First-principles data

interfacial N dangling bond backed by two Al and one Ga, with F added, in Si3N4 on the polar faces of Al0.25Ga0.75N, depth 1.0 Å in the Al0.25Ga0.75N, N-polar (000-1) face against Si3N4, interface 2 by DFT (r2SCAN) (remark: one site in one model; the site was built around H, so may be tight; a lower structure may be missing; the passivant doesn't stay bonded at the defect; the defect moves or rebonds away from this site; its depth differs with its charge; not checked against measurements) => energy required to remove the F atom to a free neutral atom at fixed defect charge -1 3.19 eV, fluorine binding energy referenced to the isolated atom (Fermi energy at the center of the Al0.25Ga0.75N bandgap, positive if favorable) 3.19 eV, binding energy relative to an isolated F atom with the Fermi level at the conduction band minimum of Al0.25Ga0.75N (positive = bound) 4.52 eV
interfacial N dangling bond backed by two Si and one Ga, with F added, in Si3N4 on the polar faces of GaN, Ga-face (0001) GaN/a-Si3N4 interface 1, 1.3 Å into the Si3N4 by HISS (remark: one site in one model; the site was built around H, so may be tight; a lower structure may be missing; the passivant also bonds to other atoms; not checked against measurements) => energy cost of removing the bound F as a free atom with the Fermi energy at the valence band edge Ev of GaN 0.57 eV
an O vacancy with added F near the interface of SiO2 on relaxed Si0.25Ge0.75(001), 0.0 Å into the amorphous SiO2 from interface 1 by HISS (remark: one site in one model; its depth differs with its charge; not checked against measurements) => energy required to remove the F atom to a free neutral atom at fixed defect charge 0 3.83 eV, energy required to remove the F atom to a free neutral atom at fixed defect charge -1 6.83 eV, binding energy relative to an isolated F atom with the Fermi level at the conduction band minimum of Si0.25Ge0.75 (positive = bound) 4.25 eV
near-interfacial V_O defect with one F atom added, a-Al2O3 on a-SiO2, z = 0.5 Å into amorphous Al2O3, with z = 0 at interface 2 by hybrid DFT (HSE06) (remark: one site in one model; not checked against measurements) => energy required to remove the F atom to a free neutral atom at fixed defect charge 0 4.92 eV, F binding energy with EF at the conduction band edge of a-Al2O3 (free-atom reference, positive = bound) 6.33 eV
C in place of O with additional F near the interface of amorphous SiO2 atop amorphous InGaZnO4 in model 2, z = 1.9 Å into amorphous InGaZnO4, with z = 0 at interface 1 by HISS (remark: one site in one model; includes a wider rearrangement of the stack; an unsure charge correction; its depth differs with its charge; not checked against measurements) => energy required to remove the F atom to a free atom, with the Fermi level at the VBM of amorphous InGaZnO4 1.45 eV, E_bind of F (isolated-atom reference, positive = stable against loss of the atom), EF at mid-gap of amorphous InGaZnO4 3.23 eV, F binding energy with EF at the conduction band edge of a-InGaZnO4 (free-atom reference, positive = bound) 5.01 eV
regular Si–Si bond with an extra F near the interface of SiO2 on Si0.5Ge0.5(001) at its own relaxed lattice constant, 0.7 Å from interface 2 on the Si0.5Ge0.5 side by DFT (r2SCAN) (remark: one site in one model; not checked against measurements) => energy required to remove the F atom to a free neutral atom at fixed defect charge 0 3.81 eV, energy cost of removing the bound F as a free atom with the Fermi energy at the valence band edge Ev of Si0.5Ge0.5 3.99 eV
V_As–F complex near the Al2O3/cation-terminated In0.5Ga0.5As(001) interface, 2.0 Å deep in In0.5Ga0.5As, from interface 1 at its cation-terminated top (001) face bordering Al2O3 by HISS (remark: one site in one model; includes a wider rearrangement of the stack; its depth differs with its charge; not checked against measurements) => energy required to remove the F atom to a free neutral atom at fixed defect charge +1 4.13 eV
near-interface V_O–F complex for Al-doped HfO2/SiO2 on Si(001), 0.5 Å into the amorphous SiO2 from interface 2, the first interface of SiO2 with HfO2 by hybrid DFT (HSE06) (remark: one site in one model; not checked against measurements) => energy required to remove the F atom to a free neutral atom at fixed defect charge 0 3.39 eV
near-interfacial V_O defect with one F atom added, a-HfO2 on a-Al2O3, z = 5.0 Å into amorphous Al2O3, with z = 0 at interface 1 by DFT (r2SCAN) (remark: one site in one model; not checked against measurements) => F binding energy with EF at the conduction band edge of a-HfO2 (free-atom reference, positive = bound) 5.19 eV
an O vacancy with added F near the interface of orthorhombic Hf0.5Zr0.5O2(100) on amorphous SiO2, 5.7 Å into the amorphous SiO2 from interface 1 by HISS (remark: one site in one model; includes a wider rearrangement of the stack; not checked against measurements) => energy required to remove the F atom to a free neutral atom at fixed defect charge +1 5.71 eV, binding energy (positive if bound) relative to a free F atom (Fermi level at the VBM of orthorhombic Hf0.5Zr0.5O2) 1.75 eV, binding energy (positive if bound) relative to a free F atom (Fermi level at mid-gap of orthorhombic Hf0.5Zr0.5O2) 4.97 eV
substitutional Sn on an Ga site with added F near the amorphous HfO2/amorphous InGaZnO4 interface, z = 1.1 Å into amorphous InGaZnO4, with z = 0 at interface 1 by hybrid DFT (HSE06) (remark: one site in one model; a lower state of another sort isn't counted; the passivant doesn't stay bonded at the defect; includes a wider rearrangement of the stack; not checked against measurements) => energy required to remove the F atom to a free atom, with the Fermi level at the VBM of amorphous InGaZnO4 4.32 eV, E_bind of F (isolated-atom reference, positive = stable against loss of the atom), EF at mid-gap of amorphous InGaZnO4 3.01 eV
F-decorated N vacancy close to the interface of Si3N4 on Si(001), z = 0.3 Å into amorphous Si3N4, with z = 0 at interface 1 by DFT (r2SCAN) (remark: one site in one model; a nearby site is lower; a lower state of another sort isn't counted; the defect moves or rebonds away from this site; includes a wider rearrangement of the stack; not checked against measurements) => energy required to remove the F atom to a free neutral atom at fixed defect charge +1 7.56 eV
an O vacancy with added F near the interface of SiO2 on the polar faces of Al0.25Ga0.75N, 1.0 Å into the amorphous SiO2 from interface 1, the metal face, (0001), of Al0.25Ga0.75N against SiO2 by DFT (r2SCAN) (remark: one site in one model; not checked against measurements) => energy required to remove the F atom to a free neutral atom at fixed defect charge +1 7.37 eV, energy required to remove the F atom to a free neutral atom at fixed defect charge 0 5.70 eV, binding energy relative to an isolated F atom with the Fermi level at the conduction band minimum of Al0.25Ga0.75N (positive = bound) 5.84 eV
V_O + F near the interface of m-HfO2(001) on amorphous SiO2, 0.7 Å from interface 1 in m-HfO2 by hybrid DFT (HSE06) (remark: one site in one model; its rebonding leaves an atom further out short of a bond; not checked against measurements) => energy required to remove the F atom to a free neutral atom at fixed defect charge 0 6.22 eV, binding energy (positive if bound) relative to a free F atom (Fermi level at the CBM of monoclinic HfO2) 7.34 eV